DFT results

Q: What does PBEsol give for a Cu dopant on a Pd site in HfPdSi in Pnma (1-in-8 replacement)?
A: The cell length a is 6.507 Å, the b is 3.867 Å, the length of lattice vector c is 7.502 Å, the average bond length at the dopant site (12 nearest neighbors) is 2.789 Å and the relative change in mean atomic volume is -0.576 %.

Task: estimate the PBE result for rocksalt ScN(001) surface in Fm-3m (slab thickness = 15.8 Å).
Answer: average nearest-neighbor distance 2.218 Å, film thickness measured between the outermost atomic centers 13.43 Å and minimum distance between any two atoms 2.181 Å

Q: What does PBEsol give for a neutral Si vacancy defect in CsCl-type RuSi (simulation box of 32 atoms) (remark: doubtful)?
A: The mean density of states in a window of roughly ±0.4 eV centred on EF is 0.281 states/eV per atom.

Q: What does PBE+D3(BJ) give for a neutral S-on-Se antisite (site 2 of 3) in Sn2SSe3 in P-1 (24-atom cell, from the pure elements)?
A: The defect formation energy is -0.23 eV.